Compound, System, Method, Remark, ΔE_rxn (separated reactants → product) [eV]
clean amorphous Al₂O₃ surface, "ligand transfer O* + TiF4 → O-TiF3* + F*, which hands F to a top Al atom (originally bonded to 3 O), cell area 1.11 nm²", rev-vdW-DF2//r2SCAN+rVV10, not checked against measurements; includes a rearrangement of the surface; one patch of a glass that a learned potential made, -2.39